Au2Cs2I3Br3 (Fmm2, No. 42) by PBE+D3(BJ) => hole conductivity effective mass (directional harmonic mean) 0.194 mₑ
tetragonal strontium tin oxide (I4/mcm, No. 140) by DFT-PBE (remark: doubtful) => hole conductivity effective mass (directional harmonic mean) 1.910 mₑ
Ga2TaNbO8 (I-42d) by DFT (r2SCAN) => hole conductivity effective mass (directional harmonic mean) 1.355 mₑ, mixing energy relative to GaNbO4 and GaTaO4 in the I-4m2 structure 0.477 meV per atom
CaSr2F6 (P-3m1, No. 164) by PW91 => hole conductivity effective mass (directional harmonic mean) 3.181 mₑ
Al3GaPAs2Sb (Cm) by rev-vdW-DF2 => hole conductivity effective mass (directional harmonic mean) 0.192 mₑ
SnSiO4 (P321, No. 150) by DFT-PBEsol => hole conductivity effective mass (directional harmonic mean) 1.527 mₑ
Al2ScGaB2N6 (Cm, No. 8) by DFT-PBE (remark: doubtful) => hole conductivity effective mass (directional harmonic mean) 1.468 mₑ
CdMgZn3O5 (Cm) by PBE+D4 => hole conductivity effective mass (directional harmonic mean) 0.503 mₑ
Si6Sn5Ge (Cm, No. 8) by DFT (r2SCAN) => hole conductivity effective mass (directional harmonic mean) 0.121 mₑ
CsKSe (F-43m) by AM05 (remark: doubtful) => hole conductivity effective mass (directional harmonic mean) 2.148 mₑ
Na3InCo2O6 (C2/m) by DFT-PBEsol (remark: doubtful) => hole conductivity effective mass (directional harmonic mean) 3.513 mₑ
NaK3Te2O6 (P-3, No. 147) by DFT (LDA) => hole conductivity effective mass (directional harmonic mean) 2.042 mₑ
LaYO2H2 (P4/nmm) by PW91 (remark: doubtful) => hole conductivity effective mass (directional harmonic mean) 0.910 mₑ
2H-molybdenum(IV) telluride by DFT (LDA) => hole conductivity effective mass (directional harmonic mean) 1.509 mₑ
InAlSc3N5 (Imm2, No. 44) by DFT (LDA) => hole conductivity effective mass (directional harmonic mean) 0.479 mₑ
GaInSe2 (Pm, No. 6) by DFT (LDA) => hole conductivity effective mass (directional harmonic mean) 0.096 mₑ